DFT results

| formula | system | theory | remark | result |
|---|---|---|---|---|
| Ti–O bond cleavage in Ti(OH)$_3$-OTi(OH)$_3$ (a cluster model of TiO$_2$) by H$_2$O$_2$ in aqueous solution with the reagent's O–O bond left intact | explicit solvation by 3 further H2O, 1 mol dm⁻³ etchant, mechanism in which the metal first coordinates the new ligand | ωB97M-V/C-PCM//B3LYP-D4 | this method missed its lab check; includes the metal's uptake of water; the metal may hold too few waters; forms with a further bridge, which can be much lower, were left out | Gibbs energy of the reactant complex relative to the separated reactants (25 °C) 6.8 kJ/mol; Gibbs energy of the first transition state relative to the separated reactants (Ti-O forms, 25 °C) 15.4 kJ/mol; Gibbs energy of the first intermediate relative to the separated reactants (with the bond whole and a new group other than water on the metal, 25 °C) 7.9 kJ/mol; Gibbs energy of the second transition state relative to the separated reactants (2 H transfers, 25 °C) 54.8 kJ/mol; Gibbs energy of the second intermediate relative to the separated reactants (with the bond whole and a new group other than water on the metal, 25 °C) -12.3 kJ/mol; Gibbs energy of the third transition state relative to the separated reactants (Ti-O forms and H transfer, 25 °C) 3.6 kJ/mol |
| the aqueous cleavage of the Si-O bond of Si(OSi(OH)3)(OH)2-OSi(OH)3 (a cluster model of SiO2) by H3PO4 | 3 further explicit waters, etchant at 1 mol/L, associative path | ωB97M-V/SMD//B3LYP-D4 | this method missed its lab check | Gibbs energy of the reactant complex relative to the separated reactants (25 °C) 13.2 kJ/mol; Gibbs energy of the first transition state relative to the separated reactants (Si-O forms, 25 °C) 62.0 kJ/mol; Gibbs energy of the intermediate relative to the separated reactants (adduct, 25 °C) 55.1 kJ/mol; Gibbs energy of the second transition state relative to the separated reactants (Si-O breaks and H transfer, 25 °C) 63.3 kJ/mol; Gibbs energy of the product complex relative to the separated reactants (25 °C) 20.4 kJ/mol |
| the aqueous cleavage of the Si-N bond of Si(NH2)2F-NHSiH3 (a cluster model of silicon nitride) by water (helped by ethylenediamine) | 3 further explicit waters, etchant at 1 mol/L, associative path | ωB97M-V/SMD//B3LYP-D4 | this method missed its lab check | Gibbs energy of the reactant complex relative to the separated reactants (25 °C) 21.1 kJ/mol; Gibbs energy of the first transition state relative to the separated reactants (Si-O forms, 25 °C) 45.1 kJ/mol; Gibbs energy of the first intermediate relative to the separated reactants (adduct, 25 °C) 31.1 kJ/mol; Gibbs energy of the second transition state relative to the separated reactants (H transfer, 25 °C) 36.5 kJ/mol; Gibbs energy of the second intermediate relative to the separated reactants (adduct, 25 °C) 17.0 kJ/mol; Gibbs energy of the third transition state relative to the separated reactants (H transfer, 25 °C) 30.9 kJ/mol |
| aqueous cleavage of the B-O bond of B(OH)2-OSi(OH)3 (a cluster model of borosilicate glass) by water (helped by F⁻) | associative attack at 1 molar etchant, with 3 more water molecules included explicitly | LC-ωPBE-D3(BJ)/SMD//B3LYP-D4 | this method missed its lab check | Gibbs energy of the reactant complex relative to the separated reactants (25 °C) 7.6 kJ/mol; Gibbs energy of the first transition state relative to the separated reactants (B-O forms, 25 °C) 32.1 kJ/mol; Gibbs energy of the first intermediate relative to the separated reactants (adduct, 25 °C) 23.7 kJ/mol; Gibbs energy of the second transition state relative to the separated reactants (H transfer, 25 °C) 29.6 kJ/mol; Gibbs energy of the second intermediate relative to the separated reactants (adduct, 25 °C) 21.3 kJ/mol; Gibbs energy of the third transition state relative to the separated reactants (B-O breaks and H transfer, 25 °C) 45.6 kJ/mol |
| the aqueous cleavage of the Ge-Si bond of Ge(GeH3)2(OH)-SiH3 (a cluster model of SiGe) by OH⁻ | 3 further explicit waters, etchant at 1 mol/L, associative path | LC-ωPBE-D3(BJ)/SMD//B3LYP-D4 | this method missed its lab check | Gibbs energy of the reactant complex relative to the separated reactants (25 °C) 14.9 kJ/mol; Gibbs energy of the first transition state relative to the separated reactants (Ge-O forms and H transfer, 25 °C) 35.6 kJ/mol; Gibbs energy of the first intermediate relative to the separated reactants (adduct, 25 °C) 36.5 kJ/mol; Gibbs energy of the second transition state relative to the separated reactants (Ge-Si breaks, 25 °C) 97.1 kJ/mol; Gibbs energy of the second intermediate relative to the separated reactants (with the bond broken and a new group on the center, 25 °C) 92.7 kJ/mol; Gibbs energy of the third transition state relative to the separated reactants (H transfer, 25 °C) 99.2 kJ/mol |
| the aqueous cleavage of the Si-N bond of Si(OH)3-NHSiH3 (a cluster model of silicon nitride) by two HF | 3 further explicit waters, etchant at 1 mol/L, its parts already together, associative path | r2SCAN-D4/SMD//B3LYP-D4 | this method missed its lab check | Gibbs energy of the reactant complex relative to the separated reactants (25 °C) 13.9 kJ/mol; Gibbs energy of the first transition state relative to the separated reactants (Si-F forms and H transfer, 25 °C) 28.4 kJ/mol; Gibbs energy of the intermediate relative to the separated reactants (adduct, 25 °C) -11.4 kJ/mol; Gibbs energy of the second transition state relative to the separated reactants (Si-N breaks, 25 °C) -6.3 kJ/mol; Gibbs energy of the product complex relative to the separated reactants (25 °C) -59.9 kJ/mol |
| aqueous Ge-Si scission with NH$_2$O⁻ as the etching species (Ge(SiH$_3$)(OH)$_2$-SiH$_3$ cluster for SiGe) | associative attack at 1 molar etchant, with 3 more water molecules included explicitly | r2SCAN-D4/SMD//B3LYP-D4 | this method missed its lab check | Gibbs energy of the reactant complex relative to the separated reactants (25 °C) -11.8 kJ/mol; Gibbs energy of the first transition state relative to the separated reactants (Ge-O forms and H transfer, 25 °C) 3.3 kJ/mol; Gibbs energy of the first intermediate relative to the separated reactants (adduct, 25 °C) 1.0 kJ/mol; Gibbs energy of the second transition state relative to the separated reactants (Ge-Si breaks, 25 °C) 77.3 kJ/mol; Gibbs energy of the second intermediate relative to the separated reactants (with the bond broken and a new group on the center, 25 °C) 66.6 kJ/mol; Gibbs energy of the third transition state relative to the separated reactants (H transfer, 25 °C) 59.6 kJ/mol |
| the aqueous cleavage of the Si-O bond of Si(OH)F2-OSiH3 (a cluster model of SiO2) by water (helped by ethylenediamine) | 3 further explicit waters, etchant at 1 mol/L, associative path | ωB97M-V/SMD//B3LYP-D4 | this method missed its lab check | Gibbs energy of the reactant complex relative to the separated reactants (25 °C) -17.1 kJ/mol; Gibbs energy of the first transition state relative to the separated reactants (Si-O forms and H transfer, 25 °C) 16.8 kJ/mol; Gibbs energy of the intermediate relative to the separated reactants (adduct, 25 °C) -8.3 kJ/mol; Gibbs energy of the second transition state relative to the separated reactants (Si-O breaks, 25 °C) 16.4 kJ/mol; Gibbs energy of the product complex relative to the separated reactants (25 °C) -15.5 kJ/mol |
| H$_3$O⁺-assisted cleavage of the Si–O bond by HF in water for the Si(OSiH$_3$)$_2$Cl-OSiH$_3$ cluster model of SiO$_2$ | 3 additional explicit water molecules, 1 M preassociated etchant, associative pathway | PBE0-D3(BJ)/SMD//B3LYP-D4 | this method missed its lab check | Gibbs energy of the reactant complex relative to the separated reactants (25 °C) 40.1 kJ/mol; Gibbs energy of the first transition state relative to the separated reactants (Si-F forms and H transfer, 25 °C) 76.9 kJ/mol; Gibbs energy of the first intermediate relative to the separated reactants (adduct, 25 °C) 63.5 kJ/mol; Gibbs energy of the second intermediate relative to the separated reactants (adduct, 25 °C) 57.1 kJ/mol; Gibbs energy of the product complex relative to the separated reactants (25 °C) 35.0 kJ/mol |
| aqueous cleavage of the Si-O bond of Si(CH(CH3)2)(OH)2-OSiH3 (a cluster model of a low-k film or a silane's monolayer) by HF2⁻ | associative attack at 1 molar etchant, with 3 more water molecules included explicitly | r2SCAN-D4/SMD//B3LYP-D4 | this method missed its lab check | Gibbs energy of the reactant complex relative to the separated reactants (25 °C) 7.6 kJ/mol; Gibbs energy of the first transition state relative to the separated reactants (Si-F forms, 25 °C) 54.9 kJ/mol; Gibbs energy of the intermediate relative to the separated reactants (adduct, 25 °C) 44.8 kJ/mol; Gibbs energy of the second transition state relative to the separated reactants (Si-O breaks and H transfer, 25 °C) 48.5 kJ/mol; Gibbs energy of the product complex relative to the separated reactants (25 °C) 7.9 kJ/mol |
| the aqueous cleavage of the Si-H bond of SiH3-H by OH⁻ | 3 further explicit waters, etchant at 1 mol/L, associative path | ωB97M-V/C-PCM//B3LYP-D4 | this method missed its lab check | Gibbs energy of the reactant complex relative to the separated reactants (25 °C) 32.6 kJ/mol; Gibbs energy of the first transition state relative to the separated reactants (Si-O forms, 25 °C) 46.1 kJ/mol; Gibbs energy of the first intermediate relative to the separated reactants (adduct, 25 °C) 28.1 kJ/mol; Gibbs energy of the second transition state relative to the separated reactants (Si-H breaks, 25 °C) 63.8 kJ/mol; Gibbs energy of the second intermediate relative to the separated reactants (with the bond broken and a new group on the center, 25 °C) 40.8 kJ/mol; Gibbs energy of the third transition state relative to the separated reactants (H transfer, 25 °C) 46.2 kJ/mol |
| cleavage of the Si–C bond in Si(OH)$_3$-CH$_2$SiH$_3$ (model cluster for SiC or SiCO) by aqueous F⁻ | 1 further explicit water, etchant at 1 mol/L, associative path | ωB97M-V/SMD//B3LYP-D4 | this method missed its lab check; with so few waters the separated reactants lie too high, so the etchant seems too reactive | Gibbs energy of the reactant complex relative to the separated reactants (25 °C) -11.3 kJ/mol; Gibbs energy of the first transition state relative to the separated reactants (Si-F forms, 25 °C) 10.6 kJ/mol; Gibbs energy of the intermediate relative to the separated reactants (adduct, 25 °C) 1.2 kJ/mol; Gibbs energy of the second transition state relative to the separated reactants (Si-C breaks and H transfer, 25 °C) 92.2 kJ/mol; Gibbs energy of the product complex relative to the separated reactants (25 °C) -81.0 kJ/mol |
| aqueous cleavage of the Ge-O bond of Ge(GeH3)3-OGeH3 (a cluster model of germanium's native oxide) by OH⁻ | associative attack at 1 molar etchant, with 3 more water molecules included explicitly | ωB97M-V/SMD//B3LYP-D4 | this method missed its lab check | Gibbs energy of the reactant complex relative to the separated reactants (25 °C) 27.8 kJ/mol; Gibbs energy of the first transition state relative to the separated reactants (Ge-O forms and H transfer, 25 °C) 34.4 kJ/mol; Gibbs energy of the intermediate relative to the separated reactants (adduct, 25 °C) 31.7 kJ/mol; Gibbs energy of the product complex relative to the separated reactants (25 °C) 19.4 kJ/mol |
| aqueous cleavage of the Ga-N bond of Ga(OH)2(H2O)-NHGa(OH)2(H2O) (a cluster model of GaN) by NH2OH (by its O) | explicit solvation by 3 further H2O, 1 mol dm⁻³ etchant, mechanism in which the metal first coordinates the new ligand | PBE0-D3(BJ)/SMD//B3LYP-D4 | this method missed its lab check; includes the metal's uptake of water; the metal may hold too few waters; forms with a further bridge, which can be much lower, were left out | Gibbs energy of the reactant complex relative to the separated reactants (25 °C) -23.6 kJ/mol; Gibbs energy of the first transition state relative to the separated reactants (Ga-O forms, 25 °C) 23.9 kJ/mol; Gibbs energy of the intermediate relative to the separated reactants (with the bond whole and a new group other than water on the metal, 25 °C) -9.6 kJ/mol; Gibbs energy of the second transition state relative to the separated reactants (Ga-N breaks, 25 °C) 43.1 kJ/mol; Gibbs energy of the product complex relative to the separated reactants (25 °C) -33.0 kJ/mol |
| HF$_2$⁻-induced Si–O scission of Si(NH$_2$)(OH)$_2$-OSiH$_3$ (SiON cluster model) in water | associative attack at 1 molar etchant, with 3 more water molecules included explicitly | ωB97M-V/C-PCM//B3LYP-D4 | this method missed its lab check | Gibbs energy of the reactant complex relative to the separated reactants (25 °C) 18.1 kJ/mol; Gibbs energy of the first transition state relative to the separated reactants (Si-F forms, 25 °C) 48.3 kJ/mol; Gibbs energy of the first intermediate relative to the separated reactants (adduct, 25 °C) -20.8 kJ/mol; Gibbs energy of the second transition state relative to the separated reactants (Si-F forms, 25 °C) 33.4 kJ/mol; Gibbs energy of the second intermediate relative to the separated reactants (adduct, 25 °C) -17.7 kJ/mol; Gibbs energy of the third transition state relative to the separated reactants (Si-O breaks, 25 °C) 34.7 kJ/mol |
| the aqueous cleavage of the Si-C bond of Si(OH)2F-CH3 (a cluster model of a low-k organosilicate) by F⁻ | 3 further explicit waters, etchant at 1 mol/L, associative path | r2SCAN-D4/SMD//B3LYP-D4 | this method missed its lab check | Gibbs energy of the reactant complex relative to the separated reactants (25 °C) 6.7 kJ/mol; Gibbs energy of the first transition state relative to the separated reactants (Si-F forms, 25 °C) 31.9 kJ/mol; Gibbs energy of the intermediate relative to the separated reactants (adduct, 25 °C) 19.5 kJ/mol; Gibbs energy of the second transition state relative to the separated reactants (Si-C breaks and 2 H transfers, 25 °C) 151.7 kJ/mol; Gibbs energy of the product complex relative to the separated reactants (25 °C) -86.5 kJ/mol |
| SiH$_3$-SnH$_3$ + H$_2$O$_2$ reaction in water (Si–Sn bond oxidation, cluster model of SiGeSn) | extra explicit H2O: 3, etchant: 1 mol/L, reaction type: multistep oxidation | LC-ωPBE-D3(BJ)/SMD//B3LYP-D4 | this method missed its lab check | Gibbs energy of the reactant complex relative to the separated reactants (25 °C) 31.8 kJ/mol; Gibbs energy of the first transition state relative to the separated reactants (Si-O forms, Si-Sn breaks and H transfer, 25 °C) 112.6 kJ/mol; Gibbs energy of the intermediate relative to the separated reactants (with the bond broken and a new group on the center, 25 °C) 104.6 kJ/mol; Gibbs energy of the second transition state relative to the separated reactants (Sn-O forms, O-O breaks and 2 H transfers, 25 °C) 150.5 kJ/mol; Gibbs energy of the product complex relative to the separated reactants (25 °C) -403.8 kJ/mol |
| wet-etch step in which HF in water breaks the Si-O bond of the SiO$_2$ cluster model Si(OH)F$_2$-OSi(OH)$_3$ | associative attack at 1 molar etchant, with 3 more water molecules included explicitly | ωB97M-V/SMD//B3LYP-D4 | this method missed its lab check | Gibbs energy of the reactant complex relative to the separated reactants (25 °C) 8.9 kJ/mol; Gibbs energy of the first transition state relative to the separated reactants (Si-F forms, 25 °C) 32.4 kJ/mol; Gibbs energy of the first intermediate relative to the separated reactants (adduct, 25 °C) 6.9 kJ/mol; Gibbs energy of the second transition state relative to the separated reactants (H transfer, 25 °C) 26.8 kJ/mol; Gibbs energy of the second intermediate relative to the separated reactants (adduct, 25 °C) 24.1 kJ/mol; Gibbs energy of the product complex relative to the separated reactants (25 °C) 18.1 kJ/mol |
| aqueous cleavage of the Hf-O bond of Hf(OH)3-OY(OH)2(H2O) (a cluster model of doped or mixed HfO2) by HF2⁻ | explicit solvation by 3 further H2O, 1 mol dm⁻³ etchant, mechanism in which the metal first coordinates the new ligand | ωB97M-V/C-PCM//B3LYP-D4 | this method missed its lab check; includes the metal's uptake of water; the metal may hold too few waters; forms with a further bridge, which can be much lower, were left out | Gibbs energy of the reactant complex relative to the separated reactants (25 °C) -138.1 kJ/mol; Gibbs energy of the first transition state relative to the separated reactants (Hf-F forms, 25 °C) -108.1 kJ/mol; Gibbs energy of the first intermediate relative to the separated reactants (with the bond whole and a new group other than water on the metal, 25 °C) -203.5 kJ/mol; Gibbs energy of the second transition state relative to the separated reactants (H transfer, 25 °C) -158.4 kJ/mol; Gibbs energy of the second intermediate relative to the separated reactants (with the bond whole and a new group other than water on the metal, 25 °C) -164.3 kJ/mol; Gibbs energy of the product complex relative to the separated reactants (25 °C) -223.0 kJ/mol |
| GeHF$_2$-SiH$_3$ + H$_2$O$_2$ reaction in water (Ge–Si bond oxidation, cluster model of SiGe) | extra explicit H2O: 3, etchant: 1 mol/L, reaction type: multistep oxidation | PBE0-D3(BJ)/SMD//B3LYP-D4 | this method missed its lab check | Gibbs energy of the reactant complex relative to the separated reactants (25 °C) 22.6 kJ/mol; Gibbs energy of the first intermediate relative to the separated reactants (with the bond whole, 25 °C) 45.8 kJ/mol; Gibbs energy of the second intermediate relative to the separated reactants (with the bond broken and nothing in its place, 25 °C) 37.7 kJ/mol; Gibbs energy of the third transition state relative to the separated reactants (Ge-O forms, O-O breaks and H transfer, 25 °C) 80.2 kJ/mol; Gibbs energy of the product complex relative to the separated reactants (25 °C) -415.8 kJ/mol |
| the aqueous oxidation of the Si-Ge bond of Si(GeH3)2(OH)-GeH3 (a cluster model of SiGe) by peracetic acid | 3 further explicit waters, etchant at 1 mol/L, multistep oxidation | LC-ωPBE-D3(BJ)/SMD//B3LYP-D4 | this method missed its lab check | Gibbs energy of the reactant complex relative to the separated reactants (25 °C) 16.8 kJ/mol; Gibbs energy of the first transition state relative to the separated reactants (Si-O forms and 2 H transfers, 25 °C) 85.3 kJ/mol; Gibbs energy of the intermediate relative to the separated reactants (adduct, 25 °C) 87.3 kJ/mol; Gibbs energy of the second transition state relative to the separated reactants (Ge-O forms, Si-Ge breaks and O-O breaks, 25 °C) 106.9 kJ/mol; Gibbs energy of the product complex relative to the separated reactants (25 °C) -432.3 kJ/mol |
| aqueous cleavage of the Si-N bond of SiF2-NH in the ring SiF2NH(SiH2NH)2 (a cluster model of silicon nitride) by water | associative mechanism, in pure water, 3 extra water molecules treated explicitly | ωB97M-V/SMD//B3LYP-D4 | this method missed its lab check | Gibbs energy of the reactant complex relative to the separated reactants (25 °C) 26.8 kJ/mol; Gibbs energy of the first transition state relative to the separated reactants (Si-O forms, 25 °C) 51.5 kJ/mol; Gibbs energy of the first intermediate relative to the separated reactants (adduct, 25 °C) 44.6 kJ/mol; Gibbs energy of the second transition state relative to the separated reactants (H transfer, 25 °C) 56.7 kJ/mol; Gibbs energy of the second intermediate relative to the separated reactants (adduct, 25 °C) 24.6 kJ/mol; Gibbs energy of the third transition state relative to the separated reactants (2 H transfers, 25 °C) 52.4 kJ/mol |
| wet-chemical oxidation of the Si-H bond in a Si(GeH$_3$)(SiH$_3$)$_2$-H cluster representing SiGe by aqueous HO$_2$⁻ | extra explicit H2O: 3, etchant: 1 mol/L, reaction type: multistep oxidation | r2SCAN-D4/SMD//B3LYP-D4 | this method missed its lab check | Gibbs energy of the reactant complex relative to the separated reactants (25 °C) 29.3 kJ/mol; Gibbs energy of the first transition state relative to the separated reactants (Si-O forms, 25 °C) 34.5 kJ/mol; Gibbs energy of the intermediate relative to the separated reactants (adduct, 25 °C) 16.6 kJ/mol; Gibbs energy of the second transition state relative to the separated reactants (H-O forms, Si-H breaks and O-O breaks, 25 °C) 44.2 kJ/mol; Gibbs energy of the product complex relative to the separated reactants (25 °C) -407.7 kJ/mol |
| reaction in which H$_2$O$_2$ oxidizes the Si-Si bond of the silicon model cluster SiH(SiH$_3$)$_2$-SiH$_3$ in water | extra explicit H2O: 3, etchant: 1 mol/L, reaction type: multistep oxidation | LC-ωPBE-D3(BJ)/SMD//B3LYP-D4 | this method missed its lab check | Gibbs energy of the reactant complex relative to the separated reactants (25 °C) 29.6 kJ/mol; Gibbs energy of the intermediate relative to the separated reactants (with the bond whole, 25 °C) 104.6 kJ/mol; Gibbs energy of the second transition state relative to the separated reactants (Si-O forms, Si-Si breaks, O-O breaks and H transfer, 25 °C) 152.5 kJ/mol; Gibbs energy of the product complex relative to the separated reactants (25 °C) -439.9 kJ/mol |
| aqueous etch step in which OH⁻ breaks the Si-O bond of the Al-silicate cluster Si(OH)$_3$-OAl(OH)$_2$(H$_2$O) | associative attack at 1 molar etchant, with 3 more water molecules included explicitly | r2SCAN-D4/SMD//B3LYP-D4 | this method missed its lab check; includes the metal's uptake of water; the metal may hold too few waters; forms with a further bridge, which can be much lower, were left out | Gibbs energy of the reactant complex relative to the separated reactants (25 °C) -81.3 kJ/mol; Gibbs energy of the first transition state relative to the separated reactants (Si-O forms and 2 H transfers, 25 °C) 26.0 kJ/mol; Gibbs energy of the intermediate relative to the separated reactants (adduct, 25 °C) -16.9 kJ/mol; Gibbs energy of the second transition state relative to the separated reactants (Si-O breaks, 25 °C) -14.6 kJ/mol; Gibbs energy of the product complex relative to the separated reactants (25 °C) -59.5 kJ/mol |
| HF$_2$⁻ attack on the germanium model cluster GeH(GeH$_3$)$_2$-H in water with cleavage of the Ge–H bond | 6 additional explicit water molecules, 1 M etchant, direct pathway without adduct formation | PBE0-D3(BJ)/SMD//B3LYP-D4 | this method missed its lab check | Gibbs energy of the reactant complex relative to the separated reactants (25 °C) 32.7 kJ/mol; Gibbs energy of the transition state relative to the separated reactants (Ge-F forms, Ge-H breaks and H transfer, 25 °C) 132.1 kJ/mol; Gibbs energy of the product complex relative to the separated reactants (25 °C) 38.2 kJ/mol |
| Si–N bond cleavage by F⁻ in the silicon nitride cluster model Si(NHSiH$_3$)(NH$_2$)$_2$-NHSiH$_3$ in aqueous solution | associative attack at 1 molar etchant, with 3 more water molecules included explicitly | PBE0-D3(BJ)/SMD//B3LYP-D4 | this method missed its lab check | Gibbs energy of the reactant complex relative to the separated reactants (25 °C) 18.5 kJ/mol; Gibbs energy of the first transition state relative to the separated reactants (Si-F forms, 25 °C) 57.8 kJ/mol; Gibbs energy of the first intermediate relative to the separated reactants (adduct, 25 °C) 43.8 kJ/mol; Gibbs energy of the second intermediate relative to the separated reactants (adduct, 25 °C) 71.7 kJ/mol; Gibbs energy of the third transition state relative to the separated reactants (Si-N breaks, 25 °C) 83.0 kJ/mol; Gibbs energy of the product complex relative to the separated reactants (25 °C) 21.3 kJ/mol |
| aqueous Ge-O scission with HF$_2$⁻ as the etching species (Ge(OH)$_2$F-OGe(OH)$_3$ cluster for GeO$_2$) | associative attack at 1 molar etchant, with 3 more water molecules included explicitly | ωB97M-V/C-PCM//B3LYP-D4 | this method missed its lab check | Gibbs energy of the reactant complex relative to the separated reactants (25 °C) 6.2 kJ/mol; Gibbs energy of the first transition state relative to the separated reactants (Ge-F forms and H transfer, 25 °C) 15.8 kJ/mol; Gibbs energy of the first intermediate relative to the separated reactants (adduct, 25 °C) -32.2 kJ/mol; Gibbs energy of the second transition state relative to the separated reactants (Ge-F forms and H transfer, 25 °C) 9.7 kJ/mol; Gibbs energy of the second intermediate relative to the separated reactants (adduct, 25 °C) -15.7 kJ/mol; Gibbs energy of the third intermediate relative to the separated reactants (adduct, 25 °C) -25.2 kJ/mol |
| aqueous etch step in which HF breaks the Si-N bond of Si(OH)$_2$-NH in silicon nitride modeled as the ring cluster Si(OH)$_2$NH(SiH$_2$NH) | 3 additional explicit water molecules, 1 M etchant, direct pathway without adduct formation | DLPNO-CCSD(T)/CBS//B3LYP-D4 plus ωB97M-V/SMD solvation | this method missed its lab check | Gibbs energy of the reactant complex relative to the separated reactants (25 °C) 15.9 kJ/mol; Gibbs energy of the transition state relative to the separated reactants (Si-F forms and Si-N breaks, 25 °C) 28.6 kJ/mol; Gibbs energy of the product complex relative to the separated reactants (25 °C) -108.6 kJ/mol |
| aqueous cleavage of the Si-O bond of SiF2-O in the ring SiF2O(SiH2O)4 (a cluster model of SiO2) by HF | associative attack at 1 molar etchant, with 3 more water molecules included explicitly | ωB97M-V/C-PCM//B3LYP-D4 | this method missed its lab check | Gibbs energy of the reactant complex relative to the separated reactants (25 °C) 28.2 kJ/mol; Gibbs energy of the first transition state relative to the separated reactants (Si-F forms and H transfer, 25 °C) 44.9 kJ/mol; Gibbs energy of the intermediate relative to the separated reactants (adduct, 25 °C) 33.8 kJ/mol; Gibbs energy of the second transition state relative to the separated reactants (Si-O breaks and H transfer, 25 °C) 47.2 kJ/mol; Gibbs energy of the product complex relative to the separated reactants (25 °C) 45.8 kJ/mol |
| reaction in which HOCl oxidizes the Si-Si bond of the silicon model cluster Si(OH)$_3$-SiH$_3$ in water | oxidation in a single elementary step, 1 molar etchant, 3 more waters included explicitly | ωB97M-V/SMD//B3LYP-D4 | this method missed its lab check | Gibbs energy of the reactant complex relative to the separated reactants (25 °C) 21.8 kJ/mol; Gibbs energy of the transition state relative to the separated reactants (2 Si-O bonds form, Si-Si breaks, O-Cl breaks and 3 H transfers, 25 °C) 75.5 kJ/mol; Gibbs energy of the product complex relative to the separated reactants (25 °C) -467.6 kJ/mol |
| acidic Si–O hydrolysis (cluster: Si(OSiH$_3$)$_2$(OH)-OSiH$_3$, model for: SiO$_2$, etchant: aq. H$_3$O⁺) | associative attack at 1 molar etchant, with 3 more water molecules included explicitly | PBE0-D3(BJ)/SMD//B3LYP-D4 | this method missed its lab check; probably too high, as the hydronium must stay beside the bond | Gibbs energy of the reactant complex relative to the separated reactants (25 °C) 30.0 kJ/mol; Gibbs energy of the first transition state relative to the separated reactants (Si-O forms, 25 °C) 90.5 kJ/mol; Gibbs energy of the first intermediate relative to the separated reactants (adduct, 25 °C) 86.6 kJ/mol; Gibbs energy of the third transition state relative to the separated reactants (Si-O breaks and H transfer, 25 °C) 86.5 kJ/mol; Gibbs energy of the product complex relative to the separated reactants (25 °C) 49.3 kJ/mol |